Relaxed structures from a DFT study of a recoiling N atom in GaN (P63mc); wurtzite structure, bonded to 4 Ga, 192-atom cell at 0 K, 20° from pointing at a bonded neighbour, on a line that passes 0.7 Å from the Ga atom 1.8 Å ahead

They can include metastable forms, forms that only their symmetry keeps from distorting, and reference structures, such as a clean host or a free molecule. Many lattices were held, and may come from another functional. Learned potentials proposed many of the starting structures, and made any amorphous part.

A supercell after a recoil (96 Ga and 96 N atoms), relaxed in r2SCAN:
192
Lattice="4.7818 8.2823 -10.3832 -4.7818 -8.2823 -10.3832 -4.7818 13.8038 0" pbc="T T T"
N -1.75 4.1 -19.024
N 0.039 1.839 -18.783
N -0.683 5.188 -18.836
N -3.159 7.408 -18.78
N -4.791 10.179 -18.794
N -3.197 12.929 -18.791
Ga -1.629 0.977 -18.159
Ga -3.196 9.271 -18.155
Ga -4.796 12.021 -18.152
Ga -0.044 3.606 -18.061
Ga -1.484 6.699 -18.089
N -1.611 0.979 -16.194
N -3.223 3.741 -16.17
N -4.798 6.505 -16.187
N -1.612 6.541 -16.156
N -6.386 9.267 -16.198
N -3.197 9.274 -16.194
N -0.006 9.291 -16.176
N -4.794 12.028 -16.192
N -1.607 12.031 -16.193
N -3.2 14.778 -16.183
N -0.034 3.711 -16.147
Ga -1.606 -0.862 -15.551
Ga -1.629 4.683 -15.561
Ga -6.393 7.43 -15.554
Ga -4.792 10.188 -15.557
Ga -3.201 1.892 -15.539
Ga -0.015 1.869 -15.521
Ga -4.813 4.667 -15.538
Ga 1.56 4.665 -15.548
Ga -3.221 7.441 -15.538
Ga -0.006 7.449 -15.539
Ga -1.604 10.197 -15.543
Ga -3.196 12.94 -15.541
N -3.199 -3.613 -13.609
N -4.8 -0.865 -13.59
N -1.621 -0.857 -13.589
N -3.207 1.904 -13.587
N -0.021 1.899 -13.574
N -4.806 4.67 -13.587
N -1.617 4.669 -13.603
N 1.568 4.668 -13.597
N -6.396 7.43 -13.595
N -3.214 7.431 -13.587
N -0.016 7.428 -13.593
N -4.803 10.188 -13.599
N -1.614 10.194 -13.592
N 1.578 10.171 -13.606
N -3.209 12.952 -13.589
N -0.031 12.96 -13.613
N -1.615 15.715 -13.604
Ga -4.804 0.978 -12.956
Ga -6.395 3.742 -12.954
Ga -0.027 3.749 -12.953
Ga -3.21 3.752 -12.953
Ga -7.986 6.505 -12.952
Ga -1.617 6.51 -12.961
Ga 1.575 6.508 -12.957
Ga -6.399 9.271 -12.955
Ga -3.209 9.273 -12.957
Ga -0.021 9.268 -12.958
Ga -4.804 12.028 -12.961
Ga -1.611 12.038 -12.951
Ga 1.552 12.013 -12.995
Ga -0.021 14.794 -12.954
Ga -1.617 17.55 -12.958
Ga -3.213 -1.786 -12.943
Ga -1.618 0.984 -12.942
Ga -4.807 6.511 -12.946
Ga -3.202 14.794 -12.946
N 1.532 11.988 -11.074
N -4.739 -4.565 -11.019
N -6.387 -1.804 -11
N -3.198 -1.789 -10.967
N -4.789 0.973 -11.003
N -1.605 0.983 -10.989
N -6.382 3.736 -11
N -3.201 3.746 -11.001
N -0.013 3.744 -10.999
N -7.977 6.489 -11.001
N -4.799 6.507 -10.994
N -1.608 6.504 -11.009
N 1.586 6.502 -11.004
N -6.388 9.271 -10.993
N -3.199 9.267 -11.003
N -0.016 9.253 -11.006
N 3.179 9.263 -10.993
N -4.793 12.028 -11.004
N -1.611 12.022 -10.998
N -3.194 14.786 -10.993
N -0.008 14.779 -10.996
N -1.603 17.543 -11.003
N -0.007 20.3 -11.007
Ga -4.784 -6.391 -10.355
Ga -1.596 -0.857 -10.359
Ga -6.373 1.895 -10.361
Ga -3.2 1.904 -10.357
Ga -0.006 1.902 -10.356
Ga -7.973 4.651 -10.362
Ga -4.794 4.665 -10.358
Ga -1.608 4.669 -10.364
Ga 1.587 4.662 -10.367
Ga -6.396 7.429 -10.361
Ga -3.199 7.428 -10.37
Ga -0.01 7.418 -10.368
Ga 3.185 7.418 -10.364
Ga -4.787 10.188 -10.366
Ga -1.6 10.18 -10.361
Ga 1.577 10.181 -10.354
Ga -3.196 12.942 -10.358
Ga -0.005 12.93 -10.362
Ga -1.596 15.702 -10.357
Ga 1.599 15.688 -10.364
Ga -0.003 18.459 -10.369
Ga -3.2 -3.616 -10.295
Ga -4.801 -0.874 -10.327
N -1.589 -0.839 -8.405
N -4.679 -0.668 -8.394
N -6.384 1.921 -8.402
N 0.001 1.914 -8.402
N -3.161 1.974 -8.404
N -4.801 4.689 -8.401
N -1.599 4.68 -8.409
N 1.585 4.662 -8.409
N -3.204 7.43 -8.412
N -0.026 7.401 -8.412
N 3.177 7.417 -8.409
N -6.405 7.46 -8.406
N 1.522 10.114 -8.401
N -4.809 10.194 -8.411
N -1.628 10.178 -8.403
N -0.055 12.939 -8.403
N -3.213 12.955 -8.405
N -1.588 15.705 -8.401
Ga -3.187 -1.715 -7.764
Ga -1.598 1.016 -7.762
Ga -6.387 3.757 -7.763
Ga -3.191 3.792 -7.761
Ga -0.014 3.755 -7.764
Ga -7.949 6.471 -7.755
Ga -4.805 6.538 -7.771
Ga -1.617 6.507 -7.765
Ga 1.576 6.504 -7.774
Ga -0.052 9.226 -7.759
Ga -3.224 9.265 -7.769
Ga -6.491 9.358 -7.839
Ga -4.792 12.028 -7.77
Ga -1.637 12.02 -7.768
Ga -3.191 14.794 -7.762
Ga 0.008 14.776 -7.76
Ga -1.606 17.547 -7.77
Ga -4.75 1.105 -7.74
Ga 1.469 11.949 -7.729
N -3.208 -1.783 -5.822
N -1.606 0.983 -5.811
N -0.014 3.745 -5.808
N -3.204 3.76 -5.803
N -4.806 6.525 -5.817
N -1.612 6.51 -5.807
N 1.581 6.506 -5.816
N -6.425 9.285 -5.847
N -3.213 9.27 -5.813
N -0.021 9.259 -5.8
N -4.796 12.028 -5.813
N -1.615 12.021 -5.808
N -3.2 14.784 -5.807
Ga -1.596 -0.856 -5.17
Ga -3.189 1.914 -5.164
Ga -0.009 1.901 -5.169
Ga -4.805 4.687 -5.177
Ga -1.606 4.672 -5.164
Ga 1.585 4.668 -5.182
Ga -6.4 7.446 -5.184
Ga -3.208 7.432 -5.174
Ga -0.011 7.419 -5.166
Ga -4.815 10.184 -5.19
Ga -1.612 10.182 -5.169
Ga -3.2 12.942 -5.164
N -1.613 -0.855 -3.217
N -0.014 1.898 -3.217
N -1.608 4.655 -3.206
N -3.208 7.424 -3.217
N -4.807 10.181 -3.226
N -1.614 10.184 -3.213
N -3.206 12.945 -3.212
Ga -1.608 0.989 -2.567
Ga 0.005 3.739 -2.586
Ga -1.618 6.502 -2.571
Ga -3.21 9.265 -2.579
Ga -4.801 12.021 -2.583
N -3.191 9.254 -0.617
Ga -1.609 4.59 -0.086
